Calculated properties

2D NbOBr₂ (monolayer, NbOI₂ prototype) (at +4% strain along the halogen-bridged axis with the other axis held, relaxed from a polar start) was studied in DFT-r2SCAN (remark: not checked against measurements), where its 2D stress along the metal-oxygen chain axis (positive if tensile) equals 0.23 N/m and its 2D stress along the halogen-bridged axis (positive if tensile) equals 2.62 N/m. Within r2SCAN+rVV10, 2D NbOCl₂ (monolayer, NbOI₂ prototype) (at +2% strain along the halogen-bridged axis with the other axis held, relaxed from a polar start) (remark: not checked against measurements) is found to have a 2D stress along the metal-oxygen chain axis (positive if tensile) of 0.11 N/m and a 2D stress along the halogen-bridged axis (positive if tensile) of 1.42 N/m.